ScTi₇Ni₄ (Imma, #74), middle pair
functional: hybrid DFT (HSE06)
electronic density of states near the Fermi level (within about 0.4 eV): 0.572 states/eV per atom

Au₄InBiSb₂ (I4/mmm, #139), neutral missing Sb atom (v_Sb), 32-atom cell
functional: mBEEF
electronic density of states near the Fermi level (within about 0.4 eV): 0.445 states/eV per atom

WRh6Sn (P4/mmm), neutral Rh vacancy (next to 8 Rh and 4 Sn), 32-atom cell
functional: DFT (r2SCAN)
electronic density of states near the Fermi level (within about 0.4 eV): 0.641 states/eV per atom

YRh₂PdGa₄ (R-3m, #166), neutral missing Ga atom (v_Ga) (10-fold site), 32-atom cell
functional: hybrid DFT (HSE06)
electronic density of states near the Fermi level (within about 0.4 eV): 0.334 states/eV per atom

Ta₂Ru₃Pd₃ (Pmmm, #47), Pt-for-Pd substitution (Pt_Pd) (next to 2 Pd, 6 Ru and 4 Ta), 1 in 12
functional: DFT-PBEsol
electronic density of states near the Fermi level (within about 0.4 eV): 0.710 states/eV per atom

TiNbMn₄ (P-3m1, #164)
functional: DFT-PBEsol
electronic density of states near the Fermi level (within about 0.4 eV): 1.390 states/eV per atom
Voigt–Reuss–Hill shear modulus: 68.66 GPa
Hill Young's modulus EH: 188.9 GPa
C11: 343.8 GPa
C12: 228.5 GPa
C13: 186.9 GPa

CuZnCr₄S₈ (I-4m2, #119), neutral S on the Cr site (S_Cr), 28-atom cell
functional: BLYP
electronic density of states near the Fermi level (within about 0.4 eV): 0.221 states/eV per atom
spin polarization ratio near the Fermi energy: 77.71 %
total magnetization of the cell: 19.98 Bohr magnetons
largest atomic spin magnetic moment: 2.929 Bohr magnetons

NbPt6In (P4/mmm), Sc substituting for Nb, 1 in 4
functional: DFT-PBEsol
electronic density of states near the Fermi level (within about 0.4 eV): 0.422 states/eV per atom

Pt₃Ni₄Al₇ (P4/mmm, #123)
functional: DFT (r2SCAN)
electronic density of states near the Fermi level (within about 0.4 eV): 0.397 states/eV per atom

Nb₁₄VSn (P4/mmm, #123), neutral missing Nb atom (Va_Nb) (site 2 of 5), 32-atom cell
functional: DFT-PBEsol
electronic density of states near the Fermi level (within about 0.4 eV): 1.082 states/eV per atom

BaCuSnSb (P2₁/m, #11), neutral native Cu interstitial (Cuᵢ), 32-atom cell
functional: hybrid DFT (HSE06)
electronic density of states near the Fermi level (within about 0.4 eV): 0.307 states/eV per atom

Ti₇Co₃ (P6₃mc, #186), neutral Ti on the Co site (Ti_Co), 40-atom cell
functional: DFT (r2SCAN)
electronic density of states near the Fermi level (within about 0.4 eV): 1.120 states/eV per atom

Ba₄MgAg₂ (P6₃/mmc, #194), neutral Mg on the Ag site (Mg_Ag), 42-atom cell
functional: DFT-PBEsol
electronic density of states near the Fermi level (within about 0.4 eV): 0.956 states/eV per atom

Sc₈As₃SeS₄ (R-3m, #166)
functional: DFT (LDA)
electronic density of states near the Fermi level (within about 0.4 eV): 0.434 states/eV per atom

Ba₄SrB₃N₆ (Im-3m, #229), Ca-for-Ba substitution (Ca_Ba), 1 in 8
functional: DFT-PBEsol
electronic density of states near the Fermi level (within about 0.4 eV): 0.430 states/eV per atom

ZrNbRu2 (P4/mmm)
functional: r2SCAN+SOC
electronic density of states near the Fermi level (within about 0.4 eV): 0.930 states/eV per atom

BaCaCuBiO₅ (P4mm, #99), neutral Ca on the Ba site (Ca_Ba), 36-atom cell
functional: DFT-PBEsol
electronic density of states near the Fermi level (within about 0.4 eV): 0.248 states/eV per atom
total magnetization of the cell: 0.000 Bohr magnetons
largest atomic spin magnetic moment: 0.000 Bohr magnetons

Ni4Ga3Ge (R3), neutral Ge vacancy, 32-atom cell
functional: DFT (r2SCAN)
electronic density of states near the Fermi level (within about 0.4 eV): 0.396 states/eV per atom

RhPO₅ (C2/c, #15), neutral missing O atom (v_O) (site 1 of 3), 28-atom cell
functional: r2SCAN+D3(BJ)
electronic density of states near the Fermi level (within about 0.4 eV): 0.350 states/eV per atom
spin polarization ratio near the Fermi energy: -40.14 %
total magnetization of the cell: 3.992 Bohr magnetons
largest atomic spin magnetic moment: 0.689 Bohr magnetons

Ce₄Rh₁₂Si (Im-3m, #229)
functional: DFT (LDA)
electronic density of states near the Fermi level (within about 0.4 eV): 0.988 states/eV per atom

Pt₅Se₈Te₂ (P3m1, #156)
functional: MS-PBEl
electronic density of states near the Fermi level (within about 0.4 eV): 0.300 states/eV per atom

FeIr7 (I4/mmm)
functional: DFT (r2SCAN)
electronic density of states near the Fermi level (within about 0.4 eV): 0.816 states/eV per atom
largest atomic spin magnetic moment: 3.322 Bohr magnetons

Hf₄CoZn (P4/mmm, #123)
functional: DFT (LDA)
electronic density of states near the Fermi level (within about 0.4 eV): 0.787 states/eV per atom
spin polarization ratio near the Fermi energy: -3.33 %
largest atomic spin magnetic moment: 0.248 Bohr magnetons

CoNi₆Ge (P-6m2, #187), middle pair
functional: hybrid DFT (HSE06)
remark: doubtful: the run may have ended in a false, metastable or unconverged electronic or spin state
electronic density of states near the Fermi level (within about 0.4 eV): 0.371 states/eV per atom
spin polarization ratio near the Fermi energy: -42.43 %
total magnetization of the cell: 12 Bohr magnetons

Sr₂Ag₅Al₃ (C222, #21), Li-for-Ag substitution (Li_Ag) (site 4 of 4), 1 in 15
functional: DFT (r2SCAN)
electronic density of states near the Fermi level (within about 0.4 eV): 0.323 states/eV per atom

Sc3RhGaAl2SnGe (Pm)
functional: N12
electronic density of states near the Fermi level (within about 0.4 eV): 0.383 states/eV per atom

Si₄C (Imm2, #44)
functional: BEEF-vdW
electronic density of states near the Fermi level (within about 0.4 eV): 0.059 states/eV per atom

ScIn₃Ti₂Zn₂N₂ (Fmmm, #69)
functional: DFT (LDA)
electronic density of states near the Fermi level (within about 0.4 eV): 0.672 states/eV per atom

YPd₃Ga₄ (P4/mmm, #123), Ag-for-Pd substitution (Ag_Pd) (8-fold site), 8.33% Ag
functional: DFT (r2SCAN)
electronic density of states near the Fermi level (within about 0.4 eV): 0.445 states/eV per atom

Sc₂Ag₃ (I4/mmm, #139), neutral missing Sc atom (v_Sc), 25-atom cell
functional: DFT (r2SCAN)
electronic density of states near the Fermi level (within about 0.4 eV): 0.633 states/eV per atom

Np₄As₃P (Im-3m, #229)
functional: DFT (r2SCAN)
electronic density of states near the Fermi level (within about 0.4 eV): 0.938 states/eV per atom
spin polarization ratio near the Fermi energy: 91.09 %
largest atomic spin magnetic moment: 3.738 Bohr magnetons

ZrTiVN3 (P3m1), C substituting for N (next to 3 Ti and 3 V), 1 in 12
functional: DFT (LDA)
electronic density of states near the Fermi level (within about 0.4 eV): 0.465 states/eV per atom